DFT (LDA) run on monoclinic Si (C2/m), +3.6% biaxial strain parallel to (010), zero out-of-plane strain finished: directionally averaged hole effective mass (harmonic mean) = 0.245 m₀, energy relative to the unstrained structure = 33.73 meV per atom, direction-averaged in-plane stress σip (positive for tension) = 6.854 GPa; vs experiment: unstrained Si (Fd-3m): hole mass 0.537 m_e
AM05 run on tetragonal MnCo2Pt9 (P4/mmm) (remark: doubtful: it includes the strain energy of another functional's geometry) finished: ΔEf = -0.12 eV atom⁻¹
DFT-PBEsol run on orthorhombic Cr2AgN (Pmmn) (remark: not the ground state) finished: mean atomic volume = 11.7 Å³ per atom
DFT-PBEsol run on monoclinic MgSnGeO5 (C2/c) finished: ΔEf = -1.94 eV atom⁻¹
hybrid DFT (HSE06) run on La4SnSbTe2 (P2/m) finished: θD from elastic constants = 225.6 K
hybrid DFT (HSE06) run on ZrS2, 2D sheet finished: ionisation energy = 7.06 eV
SevenNet-l3i5 (machine-learned potential) run on ScFe2CoC (P4/mmm) finished: ΔEf = -0.32 eV atom⁻¹
MACE-MPA-0 (machine-learned potential) run on triclinic BaSrGa4O8 (P1) finished: compression modulus = 59 GPa